DFT results

N segregated at the Σ9 (221)[1-10] symmetric tilt grain boundary in bcc Mo, one solute per 0.89 nm² of boundary area by r²SCAN (remark: this method missed its lab check) → solute binding energy at the most stable site relative to an interstitial site in bulk Mo, negative if bound -2.38 eV